Compound  Space group  Case  Functional  Result
disilicon dinitride oxide  No. 36  Co substituting for Si (CoSi)  r2SCAN  local magnetic moment on the Co atom in charge state -2, within its PAW sphere 2.53 μB
magnesium aluminium oxide spinel  -  Co substituting for Mg (CoMg)  r2SCAN  local magnetic moment on the Co atom in charge state 0, within its PAW sphere 2.64 μB; local magnetic moment on the Co atom in charge state -1, within its PAW sphere 1.87 μB